Simulation summary

At the DFT-PBEsol level, Mg2O6SbSc (R3) shows a Debye characteristic temperature from elastic data of 659.6 K.
At the hybrid DFT (HSE06) level, AsCaCd (C2/m) shows a Debye characteristic temperature from elastic data of 259.5 K.
At the DFT (r2SCAN) level, VFeAu4 (Cmmm) (remark: doubtful) shows a Debye characteristic temperature from elastic data of 166.9 K.
At the DFT (r2SCAN) level, AsB6P2Sb3 (P3m1) shows a Debye characteristic temperature from elastic data of 619.0 K.